Simulation summary

r2SCAN+rVV10 with HSE06 band edges run on Ti (0001) coating on matlockite-structured LaOCl (001) finished: electron barrier = 1.31 eV
r2SCAN with HSE06 band edges run on Ag3Sb/ZnO (10-10) (remark: this method failed its lab check) finished: electron barrier = 0.19 eV, hole barrier = 2.31 eV